With PBE+D3(BJ), we obtain for TaTe2 (space group P63/mmc) a density of states N(E) averaged over approximately E<sub>F</sub> ± 0.4 eV of 0.581 states/eV per atom.
Calculations on the neutral Si vacancy (VSi) (next to 2 Si and 6 Zr) in C49 ZrSi<sub>2</sub> (supercell size: 30 atoms) with DFT (LDA) yield a density of states N(E) averaged over approximately E<sub>F</sub> ± 0.4 eV of 0.263 states/eV per atom.
Calculations on SnPbGe2Si2 (space group Cm) with DFT (PBEsol) yield a density of states N(E) averaged over approximately E<sub>F</sub> ± 0.4 eV of 0.087 states/eV per atom and a mixing enthalpy with respect to Cm SnGeSi and Cm PbGeSi of 5.807 meV atom⁻¹.
With DFT (PBE), we obtain for O substituting for N in TaMoN2 (space group P63/mmc) (6.25% O) (remark: doubtful: the cells may differ in a second way, such as a distortion that only some of them made, so their differences needn't come from the stated change) a density of states N(E) averaged over approximately E<sub>F</sub> ± 0.4 eV of 0.268 states/eV per atom.
Calculations on a Nb-on-Hf substitution (NbHf) in hafnium titanium nitride Hf<sub>2</sub>TiN<sub>3</sub> (space group I4/mmm) (sublattice concentration 1/10) with DFT (PBEsol) yield a density of states N(E) averaged over approximately E<sub>F</sub> ± 0.4 eV of 0.356 states/eV per atom.
With DFT (r2SCAN), we obtain for Ti2MoWH2 (space group Cm) a density of states N(E) averaged over approximately E<sub>F</sub> ± 0.4 eV of 0.574 states/eV per atom.
With DFT (r2SCAN), we obtain for cubic perovskite KBiO3 (space group Pm-3m) (remark: doubtful) a density of states N(E) averaged over approximately E<sub>F</sub> ± 0.4 eV of 0.223 states/eV per atom.
Calculations on the cobalt ruthenium silicide CoRuSi<sub>4</sub> (space group P4/mmm) with DFT (PBE) yield a density of states N(E) averaged over approximately E<sub>F</sub> ± 0.4 eV of 0.429 states/eV per atom.
Calculations on neutral interstitial O (O<sub>i</sub>) in cobalt antimonide Co<sub>2</sub>Sb (space group P4/nmm) (supercell size: 24 atoms) with AM05 yield a density of states N(E) averaged over approximately E<sub>F</sub> ± 0.4 eV of 1.320 states/eV per atom, a spin polarization near the Fermi level of -33.93 %, a total spin moment m<sub>s</sub> of the cell of 9.557 μ_B and a maximum local spin moment of 0.854 μ_B.
Calculations on a Nb-on-Ta substitution (Nb<sub>Ta</sub>) (3-fold site) in tantalum vanadium hydride TaVH (space group Cm) (12.5% Nb substitution) with WC yield a density of states N(E) averaged over approximately E<sub>F</sub> ± 0.4 eV of 0.612 states/eV per atom.
With MS2, we obtain for the neutral W vacancy (VW) (next to 3 C and 3 N) in NbW<sub>2</sub>CN<sub>2</sub> (space group P3m1) (supercell size: 24 atoms) a density of states N(E) averaged over approximately E<sub>F</sub> ± 0.4 eV of 0.301 states/eV per atom.
Calculations on Fe substituting for Nb in NbWS4 (space group R3m) (1 in 4) with PBE+D3(BJ) (remark: doubtful) yield a density of states N(E) averaged over approximately E<sub>F</sub> ± 0.4 eV of 0.146 states/eV per atom.